First-principles data

1. c-Zr3N4 in I-43d, interstitial H: r2SCAN meta-GGA total magnetic moment of the cell with one extra H atom relative to the pristine cell 0.00 μ_B
2. ZrRuP in Pnma, interstitial H: r2SCAN meta-GGA total magnetic moment of the cell with one extra H atom relative to the pristine cell 0.00 μ_B
3. Ca5Ge3 in No. 140, H(i): r2SCAN meta-GGA total magnetic moment of the cell with one extra H atom relative to the pristine cell 0.00 μ_B
4. Mg5Ga2 in No. 72, H(i): r2SCAN meta-GGA total magnetic moment of the cell with one extra H atom relative to the pristine cell 0.00 μ_B
5. SrPt2In5 in Immm, interstitial H: r2SCAN meta-GGA total magnetic moment of the cell with one extra H atom relative to the pristine cell 0.00 μ_B
6. SmCu4Be in No. 187, H(i): r2SCAN meta-GGA (remark: 4f moments left out) total magnetic moment of the cell with one extra H atom relative to the pristine cell 0.00 μ_B
7. SrNi5As3 in Cmcm, interstitial H: r2SCAN meta-GGA total magnetic moment of the cell with one extra H atom relative to the pristine cell 0.00 μ_B
8. Hf2CoP in P21/m, interstitial H: r2SCAN meta-GGA total magnetic moment of the cell with one extra H atom relative to the pristine cell 0.00 μ_B